First-principles data

a freestanding (111)-oriented Hf$_{0.5}$Zr$_{0.5}$O$_2$ thin film 8 cation layers thick, cut from the ferroelectric orthorhombic Pca2_1 phase (c-axis polarization, alternating hafnium and zirconium planes, uptake of 1 OH⁻ per 45 Å² on the positive face and as many H⁺ on the negative face) was studied in r²SCAN on r²SCAN+rVV10 geometries (remark: not checked against measurements), where its E$_{surf}$ (mean of both faces, relative to the crystal and free H2O at 0 K) equals 1.01 J/m^2, its ΔE vs. bulk m-phase (P21/c) and free H$_2$O at 0 K equals 234.2 meV per cation, its relative energy of the parent bulk polymorph, referenced to bulk monoclinic P21/c equals 54.6 meV per cation and its energy of reaction of the pristine film with H$_2$O, per charge pair formed on its faces (negative if exothermic) equals -2.750 eV.

Within r²SCAN on r²SCAN+rVV10 geometries, an antipolar o-HfO$_2$ (001) film (Pbca, freestanding, 6 cation layers thick) (each surface loses 2 O per 52 Å² cell and gains 2 F per O lost, hkl referred to a 10.0 × 5.2 × 5.0 Å cell) (remark: not checked against measurements) is found to have an E$_{surf}$ (mean of both faces, relative to the crystal and free HF and H2O at 0 K) of 0.26 J/m^2, a total energy referenced to the monoclinic (P21/c) bulk crystal and isolated HF and H$_2$O at T = 0 K of 113.4 meV per cation, a relative energy of the parent bulk polymorph, referenced to bulk monoclinic P21/c of 44.1 meV per cation, a reaction energy relative to the bare film per O replaced by 2 F, consuming HF and releasing H$_2$O (negative if favorable) of -2.710 eV and an absolute electrostatic potential energy difference between the vacuum regions on either side of the slab of 0.00 eV.

a freestanding (111)-oriented ZrO$_2$ thin film 2 cation layers thick, cut from the ferroelectric orthorhombic Pca2_1 phase (polar direction c, 46 Å² surface cell with 1 F⁻ attached to the positive face and 1 O exchanged for F on the negative face) was studied in HSE06 on r²SCAN+rVV10 geometries (remark: not checked against measurements), where its E$_{surf}$ (mean of both faces, relative to the crystal and free HF and H2O at 0 K) equals 0.69 J/m^2, its total energy referenced to the monoclinic (P21/c) bulk crystal and isolated HF and H$_2$O at T = 0 K equals 555.4 meV per cation, its relative energy of the parent bulk polymorph, referenced to bulk monoclinic P21/c equals 62.7 meV per cation, its reaction energy per pair of surface charges added to the bare film, consuming HF and releasing H$_2$O (negative = favorable) equals -2.517 eV, its ΔE$_{vac}$ (P+ surface minus P− surface) equals 0.63 eV and its ionization potential change ΔI compared with the bare slab (bulk valence band top to vacuum level, both faces averaged) equals 0.24 eV.